{"formula": "Al6GaHf2", "sg": "C2/m", "xc": "r²SCAN", "lightness (L*)": 83, "colour parameter a*": 0.00, "CIE b*": -1, "chroma (C*_ab)": 1}
{"formula": "Ru5MoSc2B2", "sg": "P4/mbm", "xc": "r²SCAN", "NN Ru–B separation [Å]": 2.21, "NN Mo–Ru separation [Å]": 2.61, "NN Sc–B separation [Å]": 2.72}
{"formula": "ordered LaAs0.5P0.5", "sg": "R-3m", "xc": "r2SCAN+rVV10", "formation energy from the elements [eV per atom]": -1.82}
{"formula": "Au2Pt2La5", "sg": "Cmce", "xc": "r²SCAN", "N_5d(E_F) of La in states/(eV·La atom)": 1.16, "N_4f(E_F) of La in states/(eV·La atom)": 0.13, "N_5d(E_F) of Pt in states/(eV·Pt atom)": 0.12, "N_5d(E_F) of Au in states/(eV·Au atom)": 0.070}
{"formula": "Zr3Y2Si4", "sg": "P2_1/c", "xc": "r²SCAN", "small-sphere absorption in water over the 400–700 nm range [μm²/μm³]": 14, "small-sphere absorption in water over the 700–1350 nm range [μm²/μm³]": 6.9}
{"formula": "SnNiSc", "sg": "P-62m", "xc": "r²SCAN", "average net Bader charge per Sc atom [e]": 1.53, "average net Bader charge per Ni atom [e]": -1.07, "average net Bader charge per Sn atom [e]": -0.46}
{"formula": "SrTaO3", "sg": "Pnma", "xc": "r²SCAN", "C11 [GPa]": 268, "C12 [GPa]": 125, "C13 [GPa]": 141, "C22 [GPa]": 309, "C23 [GPa]": 134, "C33 [GPa]": 262}
{"formula": "GeAsTe3", "sg": "P-31m", "xc": "HSE06", "calculated band gap [eV]": 0.66}